DFT (LDA) run on SrGa2TiO6 (R32) finished: computed smallest direct gap = 1.966 eV
DFT-PBE run on Rb3As5O9 (P31m, no. 157), lattice parameters set to Cs3As5O9 values finished: computed smallest direct gap = 3.141 eV